| compound | theory | nearest-neighbour distance from adsorbate Mo to surface Mo [Å] | d(Mo–C) in the adsorbate [Å] | d(C–C) in the adsorbate [Å] |
|---|---|---|---|---|
| Mo(C₆H₆) on Mo(111) | rev-vdW-DF2 | 2.60 | 2.34 | 1.42 |